Q: What does RPBE give for a single Sb adatom at a close-packed step of fcc Co(100)?
A: The first-neighbor distance to Co at the foot of the step is 2.65 Å, the atoms-in-molecules (Bader) charge at the step foot is -0.04 e and the absolute Hirshfeld spin moment at the foot of the step is 0.07 μB.